Compound	Symmetry	Method	Bulk resistivity times mean free path along the axis where the product is largest [×10⁻¹⁶ Ω m²]
Ba2Sr2Mg3	R-3m	r²SCAN	57.4
In5Ba6N	R-3c	r²SCAN	233
GaAg2Ba2	C2/m	r²SCAN	72.8
Ga2CoLa3	C2/c	r²SCAN	25.9